DFT results

V3S5Se (P3m1) was studied in rVV10, where its density of states within about 0.2 eV of the Fermi level equals 0.466 states/eV per atom, its spin polarisation near the Fermi level equals -62.91 %, its shear modulus (Hill average) equals 27.17 GPa, its Young's modulus (Hill average) equals 68.78 GPa, its elastic constant C11 equals 161.4 GPa and its elastic constant C12 equals 51.48 GPa.
NiGe (P4/nmm) ((110)-plane biaxial strain: -1.5%) was studied in rVV10, where its density of states within about 0.2 eV of the Fermi level equals 0.350 states/eV per atom, its mean Fermi velocity equals 5.392 10⁵ m/s, its energy relative to the unstrained cell equals 5.742 meV/atom and its mean in-plane stress, positive in tension equals -4.662 GPa.
Co2PtNi (I4/mmm) (-3% biaxial strain in the (100) plane, other dimensions held) was studied in HSE, where its density of states within about 0.2 eV of the Fermi level equals 0.439 states/eV per atom, its spin polarisation near the Fermi level equals -54.60 %, its largest spin moment on one atom equals 2.248 μB, its energy relative to the unstrained cell equals 24.60 meV/atom and its mean in-plane stress, positive in tension equals -11.02 GPa.
ZnSnS2 (R-3m) was studied in GGA-PBEsol, where its density of states within about 0.2 eV of the Fermi level equals 0.095 states/eV per atom, its shear modulus (Hill average) equals 24.24 GPa, its Young's modulus (Hill average) equals 65.73 GPa, its elastic constant C11 equals 102.7 GPa, its elastic constant C12 equals 63.49 GPa and its elastic constant C13 equals 60.34 GPa.
Ga3NiPt2Ti3 (P-62m) was studied in HSEsol+SOC, where its density of states within about 0.2 eV of the Fermi level equals 0.397 states/eV per atom.
Within GGA-PBEsol, Ni4RhTa (F-43m) is found to have a density of states within about 0.2 eV of the Fermi level of 1.122 states/eV per atom, a shear modulus (Hill average) of 124.7 GPa, a Young's modulus (Hill average) of 323.0 GPa, an elastic constant C11 of 423.9 GPa, an elastic constant C12 of 182.6 GPa and an elastic constant C44 of 127.4 GPa.
Within DFT-LDA, GeNi3Si2 (P4mm) is found to have a density of states within about 0.2 eV of the Fermi level of 0.534 states/eV per atom.
AlPt2Lu2 (Immm) was studied in HSE, where its density of states within about 0.2 eV of the Fermi level equals 0.429 states/eV per atom.
Within GGA-PBEsol, AgCo2La (P4/mmm) is found to have a density of states within about 0.2 eV of the Fermi level of 1.166 states/eV per atom, a mean Fermi velocity of 2.298 10⁵ m/s, a spin polarisation near the Fermi level of -80.92 %, a shear modulus (Hill average) of 40.90 GPa, a Young's modulus (Hill average) of 108.8 GPa and an elastic constant C11 of 159.9 GPa.
Within HSEsol, AgPdSc2 (Fm-3m) is found to have a density of states within about 0.2 eV of the Fermi level of 0.557 states/eV per atom and a mean Fermi velocity of 6.748 10⁵ m/s.
ordered AgSn0.5Ge0.5As (P1) (in the Au2SnGeAs2 lattice) was studied in r²SCAN, where its density of states within about 0.2 eV of the Fermi level equals 0.132 states/eV per atom.
Within GGA-PBEsol, NiCsH (Cmcm) (in the FrNiH lattice) is found to have a density of states within about 0.2 eV of the Fermi level of 0.388 states/eV per atom.
AlRh2Ti (P4/mmm) was studied in r2SCAN+rVV10, where its density of states within about 0.2 eV of the Fermi level equals 0.659 states/eV per atom and its mean Fermi velocity equals 3.349 10⁵ m/s.
InZnAgMn (P4mm) was studied in r2SCAN+SOC (remark: doubtful), where its density of states within about 0.2 eV of the Fermi level equals 0.374 states/eV per atom.
ordered Ta0.5Nb0.5Pd (P4/mmm) was studied in r2SCAN+SOC, where its density of states within about 0.2 eV of the Fermi level equals 0.758 states/eV per atom.
InAu3Sc4 (R-3m) (at 4.5 GPa) was studied in GGA-PBEsol, where its density of states within about 0.2 eV of the Fermi level equals 0.798 states/eV per atom.
anti-CdCl2-type Y2C ((0001)-plane biaxial strain: -0.8%) was studied in r2SCAN+D3(BJ)-ATM, where its density of states within about 0.2 eV of the Fermi level equals 0.763 states/eV per atom, its mean Fermi velocity equals 2.387 10⁵ m/s, its energy relative to the unstrained cell equals 1.823 meV/atom and its mean in-plane stress, positive in tension equals -1.596 GPa.
Ni3CoLa4Ca2 (Cm) ((001)-plane biaxial strain: +1%) was studied in HSE, where its density of states within about 0.2 eV of the Fermi level equals 0.680 states/eV per atom, its energy relative to the unstrained cell equals 1.380 meV/atom and its mean in-plane stress, positive in tension equals 0.788 GPa.
RuPt (I41/amd) was studied in r2SCAN+SOC, where its density of states within about 0.2 eV of the Fermi level equals 0.984 states/eV per atom and its mean Fermi velocity equals 4.454 10⁵ m/s.
Within HSE, Ru2NiAl3 (P-3m1) (+1.5% biaxial strain in the (0001) plane) is found to have a density of states within about 0.2 eV of the Fermi level of 0.185 states/eV per atom, an energy relative to the unstrained cell of 7.650 meV/atom and a mean in-plane stress, positive in tension of 6.352 GPa.
Al5Ni4Rh (P4/mmm) was studied in r²SCAN, where its density of states within about 0.2 eV of the Fermi level equals 0.374 states/eV per atom.
Within r²SCAN, TiMoInC (P63mc) is found to have a density of states within about 0.2 eV of the Fermi level of 0.391 states/eV per atom.
AlNi2Nb (P4/mmm) was studied in MS-B86bl, where its density of states within about 0.2 eV of the Fermi level equals 0.695 states/eV per atom and its mean Fermi velocity equals 4.231 10⁵ m/s.
Within HSE, CdPt3 (Pm-3m) (in the Pt3In lattice) (remark: doubtful) is found to have a density of states within about 0.2 eV of the Fermi level of 0.777 states/eV per atom and a mean Fermi velocity of 4.979 10⁵ m/s.
Within MS1, NbTiSr2O6 (I4/m) is found to have a density of states within about 0.2 eV of the Fermi level of 0.221 states/eV per atom.
Lu2CuAl3 (P3m1) (on the lattice of Y2CuAl3) was studied in GGA-PBEsol, where its density of states within about 0.2 eV of the Fermi level equals 0.392 states/eV per atom, its Drude plasma energy (mean over directions) equals 3.209 eV, its Drude plasma energy (in the basal plane) equals 3.756 eV, its resistivity times mean free path, ρλ (mean over directions) equals 24.44 10⁻¹⁶ Ω m², its resistivity times mean free path, ρλ (in the basal plane) equals 18.59 10⁻¹⁶ Ω m² and its resistivity times mean free path, ρλ (along c) equals 65.95 10⁻¹⁶ Ω m².
Au2V3 (I4/mmm) (in the Ta3Au2 lattice) was studied in r²SCAN (remark: doubtful), where its density of states within about 0.2 eV of the Fermi level equals 0.740 states/eV per atom, its spin polarisation near the Fermi level equals 31.92 % and its largest spin moment on one atom equals 1.989 μB.
A15 SnNb3 (+1.6% strain along [001], no Poisson relaxation) was studied in r2SCAN-L, where its density of states within about 0.2 eV of the Fermi level equals 1.370 states/eV per atom.
Within GGA-PBEsol, PbAgO2 (P4/mmm) is found to have a density of states within about 0.2 eV of the Fermi level of 0.250 states/eV per atom, a mean Fermi velocity of 6.245 10⁵ m/s, a shear modulus (Hill average) of 39.89 GPa, a Young's modulus (Hill average) of 106.9 GPa, an elastic constant C11 of 260.6 GPa and an elastic constant C12 of 118.5 GPa.
CaMg2Cu2 (I4/mmm) was studied in optB88-vdW, where its density of states within about 0.2 eV of the Fermi level equals 0.480 states/eV per atom.
Within SCAN, Zr2BTe (R-3m) is found to have a density of states within about 0.2 eV of the Fermi level of 0.419 states/eV per atom and a mean Fermi velocity of 5.080 10⁵ m/s.
NbW2C2N (Amm2) was studied in r²SCAN, where its density of states within about 0.2 eV of the Fermi level equals 0.118 states/eV per atom, its shear modulus (Hill average) equals 263.9 GPa, its Young's modulus (Hill average) equals 640.8 GPa, its Poisson's ratio (Hill average) equals 0.214, its longitudinal speed of sound in a polycrystal equals 7.461 km/s and its transverse speed of sound in a polycrystal equals 4.501 km/s.